DFT results

Within r2SCAN ΔSCF, substitutional silver on the zinc site neighboring substitutional fluorine on the oxygen site in wurtzite OZn [P6_3mc] (charge 0, atom: Ag with 3 O at 2.23 Å and 1 F at 2.55 Å, part of the defect) (remark: such values missed their lab check, which had only other elements) is found to have a core-level Ag 3d binding-energy shift (relative to Ag on Zn's site at charge -1) of 0.82 eV, an initial-state part of the Ag 3d shift (relative to Ag on Zn's site at charge -1) of 0.80 eV and a final-state (screening) part of the Ag 3d shift (relative to Ag on Zn's site at charge -1) of 0.02 eV.